At the OFR2 level, Ag<sub>2</sub>O<sub>3</sub> (Fdd2, orthorhombic) shows a theoretical bandgap energy of 0.5 eV. At the WC level, CrFe3 (P4/mmm) shows a theoretical bandgap energy of 0.0 eV. According to DFT-HSE06, W<sub>5</sub>Co (Cmmm, orthorhombic) (uniaxial [100] strain of -2.25%) has a theoretical bandgap energy of 0.0 eV. According to DFT (LDA), GeBiSbTe4 (P21/m) has a theoretical bandgap energy of 0.4 eV. When GeBiSbTe4 (trigonal, R-3m) is measured, the band gap is 0.2 eV. At the HSE12s level, Hf<sub>6</sub>InGaN (F-43m, cubic) shows a theoretical bandgap energy of 0.0 eV. At the rVV10 level, TaWV<sub>2</sub>Se<sub>8</sub> (Imm2, orthorhombic) (ISPIN = 1) shows a theoretical bandgap energy of 0.0 eV. At the HSE06+D3(BJ) level, C<sub>18</sub>H<sub>10</sub>S<sub>2</sub> (P2<sub>1</sub>/c, monoclinic) shows a theoretical bandgap energy of 3.0 eV. At the TASK level, NaNCO (R3m) shows a theoretical bandgap energy of 7.4 eV. According to DFT-PBEsol, Ni3Co4Ag (Cm) has a theoretical bandgap energy of 0.0 eV. At the rev-vdW-DF2 level, CaIrGaSn (Cmc2<sub>1</sub>, orthorhombic) (at p = 1 GPa) shows a theoretical bandgap energy of 0.0 eV. At the DFT-HSE06 level, corundum-type In<sub>2</sub>O<sub>3</sub> (R-3c, rhombohedral) (shear strain of +0.75% between the [0001] and [1-100] directions) shows a theoretical bandgap energy of 2.8 eV. Measurements on unstrained In2O3 (corundum type, R-3c) find a band gap of 3.0 eV (approximate). At the DFT-HSE06 level, Zr<sub>3</sub>Ru<sub>3</sub>Si<sub>2</sub>Ge (P-6, hexagonal) shows a theoretical bandgap energy of 0.0 eV.